DFT results

Calculations on SnSiO4 (space group F-43m) with SevenNet-0 (machine-learned potential) yield a bulk modulus of 102 GPa.
Calculations on L12 Pt3Ge with PET-OMAD-S (machine-learned potential) yield a bulk modulus of 236 GPa.
With PBE+D3(BJ), we obtain for CuSnO2 (space group P4mm) a bulk modulus of 40 GPa.
As measured, unstrained SrS (Fm-3m) has a bulk modulus of 58 GPa. With GGA-PBE, we obtain for SrS (space group Fm-3m) (at the lattice parameters of SrSe) a bulk modulus of 28 GPa.
Calculations on Zr8Al2C3N3 (space group P-3m1) with MACE-MPA-0 (machine-learned potential) yield a bulk modulus of 170 GPa.
With SevenNet-l3i5 (machine-learned potential), we obtain for Cd2ZnSe3 (space group I-4m2) a bulk modulus of 48 GPa.
With GFN1-xTB (tight binding), we obtain for Ga4SbP3 (space group P-43m) (at the lattice parameters of Al4SbP3) a bulk modulus of 98 GPa.
With MACE-MPA-0+D3(BJ) (machine-learned potential), we obtain for Sn2SSe3 (space group P3m1) a bulk modulus of 31 GPa.
With rigid-ion Morse (force field), we obtain for CaZn6O7 (space group Imm2) a bulk modulus of 133 GPa.
With PET-OMat-S (machine-learned potential), we obtain for Co4Ni3Cu (space group Pmmm) a bulk modulus of 189 GPa.
Calculations on Ba2HfZrO6 (space group P4/mmm) with PBEsol+U yield a bulk modulus of 166 GPa.
Calculations on Cs2InScBr6 (space group Fm-3m) with r²SCAN yield a bulk modulus of 18 GPa.